Calculated properties

At the LDA on r²SCAN+rVV10 geometries level, a vacuum-separated ZrO₂ (101) slab containing 8 cation planes and constructed from the non-centrosymmetric orthorhombic structure (space group Pca2_1) (polar axis c, with 1 × (3 O replaced by 2 N) on each face per 37 Å² cell, faces named by its polarization as cut) (remark: not checked against measurements; the film left that phase as it relaxed, and what it became depends on the search) shows an area-normalized excess energy ΔE/2A (average of both faces, relative to the crystal and free NH₃ and H₂O at 0 K) of 3.732 J/m², a total energy referenced to the monoclinic (P21/c) bulk crystal and isolated NH₃ and H₂O at T = 0 K of 1119.8 meV per cation, an energy to replace 3 O of the bare film with 2 N, using NH₃ and producing H₂O (negative if favored) of 3.956 eV and a vacuum level difference between the polar faces (positive minus negative) of -0.05 eV.
According to HSE06 at r²SCAN's lattice, C on Si's site next to Hf on Si's site in β-Si3N4 [P63/m] (charge +1, C1 symmetry) has an average C–N bond length over 3 bonds to the defect C of 1.368 angstrom.
According to RPBE, the Σ43 (335)[1-10] symmetric tilt grain boundary in CsCl-type NiAl (remark: not checked against measurements; a lower structure may exist; the cut leaves faces that lie above the crystal's plain ones; may depend on the cell's size) has a work of separation into two free surfaces of 3.01 J/m².
According to transition-state theory on RPBE//r²SCAN+rVV10, the reaction O-AlMeCl* + H2O → O-AlCl(OH)* + CH4 (co-reactant's ligand exchange; following O-H* + AlMe2Cl → O-AlMeCl* + CH4; the grafted Al is bonded to one O and two OH of the surface) on hydroxyl-terminated α-Al₂O₃(0001), 15.3 bridging OH per nm² (1.37 nm² simulation cell) (remark: r2SCAN+rVV10 missed its lab check on barriers) has a log10 r (r in s⁻¹ per free site), from the gas phase at 1 Torr and 100 °C of -5.2, a log10 r (r in s⁻¹ per free site), from the gas phase at 1 Torr and 200 °C of -3.7, a log10 r (r in s⁻¹ per free site), from the gas phase at 1 Torr and 300 °C of -2.8, a log10 r (r in s⁻¹ per free site), from the gas phase at 1 Torr and 400 °C of -2.1, a log₁₀ of the first-order rate constant for reaction from the adsorbed state, in s⁻¹, at 100 °C of 2.8 and a log₁₀ of the first-order rate constant for reaction from the adsorbed state, in s⁻¹, at 200 °C of 4.7.
According to HISS, carbon on the oxygen site in monoclinic HfO₂ (4-fold Hf-coordinated O site, mean distance 2.20 Å, total magnetic moment 1 μB for q = -1 and 0 μB for q = -2) (remark: one charge is never the lowest (negative U)) has an offset ΔQ of the potential energy curve minima for charge states -1 and -2 of 2.51 amu^½ Å and a ΔR_max between charge states -1 and -2 of 0.10 angstrom.
At the ωB97M-V//ωB97X-D3(BJ) level, gaseous MoSF2 (name: difluorosulfidomolybdenum) shows an energy of the optimised cation relative to the vertically ionised molecule of -0.44 eV and an anion energy change on optimisation from the neutral molecule's geometry of -0.31 eV.
According to HSE06 at r²SCAN's lattice, C on Si's site next to interstitial Cl in diamond cubic Si [Fd-3m] (charge +1, C1 symmetry) has a minimum C-Si bond distance at the defect in the 64-site cell with one k-point of 1.934 angstrom and a ⟨d(Cl–Si)⟩ (defect Cl, 2 neighbors, 64-site cell, 1 k-point) of 2.141 angstrom.
At the ωB97M-V//ωB97X-D3(BJ) level, the gas-phase dissociation MgEt2 → MgEt + C2H5 (remark: not checked against measurements) shows a bond dissociation energy at 0 K of 2.40 eV.
According to PBE0-D3(BJ)//ωB97X-D3(BJ), the gas-phase dissociative electron attachment e⁻ + TiCp(OMe)3 → TiCp(OMe)2⁻ + OCH3 (remark: not checked against measurements; a ground state's spin is unsure) has a minimum energy thermochemically required for the reaction at 0 K of 3.52 eV.
According to PBEsol, wurtzite-type GaN with lanthanum substituted on 33.3% of the cation sites ((0001)-oriented film at +2% biaxial strain, single Ga₃₂La₁₆N₄₈ special quasirandom structure) (remark: not checked against measurements) has a unit-cell dimension a of 3.500 angstrom and a cell parameter c of 5.399 angstrom.
According to RPBE, diffusion of the Ti self-interstitial along the coincidence interface of C54 TiSi2(001) with Si-terminated 3C-SiC(111) (3:7 surface cell match, 10.7° rotation, SiC strained by 1.6% and 1%, a < b < c setting) (remark: the same calculation in r2SCAN missed its lab check; an idealized interface; may depend on the cell's width; the defect's lowest form includes an antisite, and might come apart; not relaxed in its magnetic state) has a segregation energy relative to the same defect in bulk TiSi₂ (negative = favourable) of -2.12 eV.
At the optB88-vdW//rev-vdW-DF2 level, CH₃CHCH₂N(CH₃)CH₃ adsorbed on the Al-terminated θ-CuAl₂(001) surface (remark: the same calculation in rev-vdW-DF2 missed its lab check) shows a ΔE_form with CH₄, NH₃ and H₂ gases as the energy reference of 2.76 eV.
According to HSE06, interstitial H next to interstitial H in wurtzite AlN [P63mc] (charge -1, spin 1/2, about C3v symmetry, nucleus: N with 4 Al at 1.88 to 1.90 Å, 2.36 Å from the atom with the most spin, mean of 3 alike) (remark: this charge is never the stable one) has an isotropic hyperfine parameter A_iso of ¹⁴N of 6.46 MHz, a ¹⁴N dipolar HFCC A_dip (A∥ = A_iso + 2A_dip) of 2.56 MHz, a CQ(¹⁴N) of 0.10 MHz, an EFG asymmetry parameter η of 0.48, a Voronoi spin population of the atom of 0.045 electrons and a s-projected spin magnetization within the atom's PAW sphere of 0.003 electrons.
According to rev-vdW-DF2//r²SCAN+rVV10, the reaction MoF6 → MoF4* + F* + F* on clean Mo(110) surface (1.12 nm² periodic slab model) (remark: not checked against measurements) has an energy of the adsorbed products relative to the separated reactants, with surface annealing of -5.26 eV.
According to HSE06, Zn/V co-substituted wurtzite AlN with cation-site fractions of 4.17% Zn and 2.08% V (zero pressure, one Al₄₅Zn₂VN₄₈ SQS) has a √(C33^D/ρ) of 10.69 km s⁻¹.
At the r²SCAN+rVV10//rev-vdW-DF2 level, the reaction CoCp(CO)2(g) + 2 SiH4(g) → CoSi2(s) + 5/2 C2H2(g) + 2 CO(g) + 4 H2(g) (remark: this method missed its lab check, putting depositions too far uphill) shows an electronic contribution to the reaction energy of 5.57 eV, a Gibbs reaction energy at 200 °C, all gases at 1 bar each of 1.58 eV, a Gibbs reaction energy at 300 °C, all gases at 1 bar each of 0.84 eV and a Gibbs reaction energy at 400 °C, all gases at 1 bar each of 0.09 eV.
At the PBE0-D3(BJ)//ωB97X-D3(BJ) level, the gas-phase dissociative ionization e⁻ + CoClBr → CoBr⁺ + Cl + 2 e⁻ (remark: not checked against measurements) shows a minimum energy thermochemically required for the reaction at 0 K of 12.64 eV.
According to RPBE + transition-state theory with r²SCAN vibrations, Al₂Ti [Cmmm] (stoichiometric compound, cell setting with a < b) (remark: the same calculation in r2SCAN missed its lab check on diffusion in compounds; a lower path may exist) has an Arrhenius activation energy of the a-axis mass-transport diffusion coefficient of complete formula units (not a tracer coefficient) at 300 °C of 3.46 eV, a lg(D∥a/(cm²/s)) for net, non-tracer transport of complete formula units, T = 100 °C of -46.8, a lg(D∥a/(cm²/s)) for net, non-tracer transport of complete formula units, T = 300 °C of -30.5 and a lg(D∥a/(cm²/s)) for net, non-tracer transport of complete formula units, T = 400 °C of -26.0.
According to harmonic transition-state theory on RPBE//rev-vdW-DF2, the reaction RuCl4* + H* → RuCl3* + HCl* on Ru/Si-terminated CsCl-type RuSi(110) (remark: only an estimate, as no saddle converged) has a log10 of the forward rate constant in s⁻¹ at 200 °C, per site at unit coverages of 5.6, a log10 of the forward rate constant in s⁻¹ at 300 °C, per site at unit coverages of 7.1, a log10 of the forward rate constant in s⁻¹ at 400 °C, per site at unit coverages of 8.1 and a log10(k_rev/s⁻¹) at 300 °C, per site at unit coverages of 8.8.
At the optB88-vdW//rev-vdW-DF2 level, atomic Zn adsorbed on Ru(0001) precovered with 11.8 O per nm² (1.02 nm² cell) (remark: the same calculation in rev-vdW-DF2 missed its lab check on clean surfaces) shows a binding energy to the surface (negative if bound) of -0.69 eV and a ΔΔE_ads vs. clean surface (positive = weaker binding) of 0.90 eV.
At the r²SCAN+rVV10//rev-vdW-DF2 level, the SiH adlayer on the Si-terminated Mo₅Si₃(110) surface (periodic surface cell of 1.01 square nanometres) (remark: not checked against measurements; at best metastable in rev-vdW-DF2; lies above a mixture of thinner and denser layers in rev-vdW-DF2) shows a ΔEf per adsorbate at 14.9 nm^-2 vs. SiH₄(g) and H₂(g), mean of 0.11 eV.
At the rev-vdW-DF2 level, HI on Si-terminated h-MoSi₂(10-11) (remark: some starts fell apart, so it may be short-lived) shows a d_I–H of the adsorbed species of 1.69 angstrom.
At the rev-vdW-DF2 level, subsurface O_i in RuAl(100) (Al termination) (1.4 × 10¹⁴ O atoms/cm², most stable position in the 2.15–4.3 Å depth range) (remark: this method missed its lab check on pure metals) shows an absorption energy (μ_O = E(H₂O) − E(H₂), gas-phase references, exothermic negative) of 1.49 eV and an energy referenced to oxygen adsorbed on the surface of 2.73 eV.
At the RPBE level, thorium segregated at the Ir(111)∥Ti(0001) coincidence interface (area per solute 1.02 nm², surface cell ratio 16:13, relative rotation 13.9°, residual Ti strain 2.7% / 2.7%) (remark: the same calculation in r2SCAN missed its lab check; an idealized interface, with no sites tried inside the Ti; the interface's composition is only metastable; a lower structure may exist; the conductor would break within itself first) shows a Rice-Wang change in work of separation per solute atom, solute on the Ti fracture surface (negative if embrittling) of 0.53 eV.
According to B2GP-PLYP-D3(BJ)//ωB97X-D3(BJ), the gas-phase dissociative electron attachment e⁻ + GeCpMe3 → GeCpMe2⁻ (rearranged) + CH3 (remark: not checked against measurements) has a minimum energy thermochemically required for the reaction at 0 K of 1.64 eV.
At the PBEsol level, an interstitial H atom at the TiN(111)/C54-TiSi₂(001) coincidence interface with Ti termination on the TiN side (1 solute per 1.38 nm², 7:19 surface-cell coincidence, twist 4.2°, TiN strain -3.1% and -3.6%, axes set so that a < b < c) (remark: the same calculation in r2SCAN missed its lab check; an idealized interface, with no sites tried inside the TiN; the host has moments that may be an artifact; the interface was relaxed in a higher electronic state; the conductor would break within itself first) shows a Rice-Wang strengthening energy per solute atom (positive = strengthening, negative = embrittling), solute remaining on the TiN surface of -0.76 eV.
At the r2SCAN level, polar orthorhombic (Pca21) HfO2 with Ce on 9.38% of the cation sites (stress-free, one quasi-random Hf29Ce3O64 cell, single domain, axis 1 the long one and 3 along the polarization as counted from fluorite) (remark: not checked against measurements) shows an elastic stiffness coefficient c44 (Voigt notation) of 91 GPa, an elastic stiffness coefficient c55 (Voigt notation) of 83 GPa and an elastic stiffness coefficient c66 (Voigt notation) of 123 GPa.
At the transition-state theory on optB88-vdW//r²SCAN+rVV10 level, the reaction C6H4N3* + H* → benzotriazole at a full inhibitor layer of benzotriazole (bound by benzotriazole + OH* → C6H4N3* + H2O; 2.1 per nm²) on a-SiO₂ with a surface OH coverage of 4.1 per nm² (1.45 nm² periodic slab model) (remark: r2SCAN+rVV10 missed its lab check on layers' densities and losses; one patch of a glass that a learned potential made; the slab has a lower form) shows an Ea,des of the gaseous product at 250 °C (Arrhenius) of 0.99 eV and a 250 °C desorption rate constant of the gaseous product, as log10(k/s⁻¹) of 7.6.
According to r²SCAN+rVV10, the Si₀.₅Ge₀.₅(100)-(2×1):H surface (one H on each dimer atom) with 13.1 O per nm² then adsorbed (in-plane supercell area: 1.23 nm2) (remark: a rebuilt layer, which a real surface needn't reach; from a provisional projection; one random arrangement of the alloy) has a mean ICOHP of the intact back bonds to Ge, Si before the modification (surface Ge bonded to 1 O of the added atoms) of -5.25 eV and a mean ICOHP of the intact back bonds to Ge, Si after the modification (surface Ge bonded to 1 O of the added atoms) of -5.39 eV.
According to r2SCAN, an O atom (bonded to 4 Zn; 2.82 Å from the defect) at interstitial H (charge -1; as a hydroxyl; nearest metals Zn at 2.4 Å, Zn at 2.5 Å, Zn at 2.5 Å, Zn at 2.5 Å and Zn at 2.6 Å) in amorphous indium-zinc oxide (1:5 In:Zn) (remark: not checked against measurements; a learned potential made the glass; it may ionize in a larger cell; metals trap two of the electrons, and in HSE06 such forms are almost never as stable as charge +1; without the cell's charged background, about 0.2 eV higher per unit of positive charge; with the core hole its sign may differ) has an initial-state ΔBE(O 1s) vs. the O mean in the defect-free film of 0.17 eV and an initial-state contribution to the O 1s binding energy shift, referenced to the same atom with no defect present of -0.07 eV.
According to HSE06 on r²SCAN geometries, an O atom (bonded to 2 In and 2 Zn; 2.82 Å from the defect) at an O vacancy holding one H (charge +1; as H on metal; the missing O was bonded to 1 In, 1 Ga and 2 Zn; nearest metals Ga at 1.9 Å, Zn at 2.0 Å, In at 2.3 Å, Zn at 2.6 Å and Ga at 3.5 Å) in low-density a-InGaZnO₄ (ρ = 5.53 g/cm³) (remark: such values missed their lab check; a learned potential made the glass) has a C_Q(¹⁷O) of 2.37 MHz.
According to PBEsol, a single Au adatom on one layer of pseudomorphic Au on W(110) (remark: the same calculation in r2SCAN+rVV10 missed its lab check on metal adatoms; the added element's arrangement is assumed) has an energy of adsorption from the free atom (negative for stable adsorption) of -3.182 eV.